At the level of a mean-field microkinetic model on optB88-vdW//rev-vdW-DF2 (worse than guessing on published processes), thermal ALD of Ni on Ni(111) from Ni(Me-amd)2, then H2O (doses: 10 Pa for 2 s then 100 Pa for 10 s, with 5 s purges, Me-amd: N,N'-dimethylacetamidinate) (remark: this model missed its lab check; the model has no sink for the precursor's carbon, so any that stays limits growth; no sign that the precursor is stable) shows a highest temperature of the ALD window (scanned from 50 to 400 °C) of 400 °C.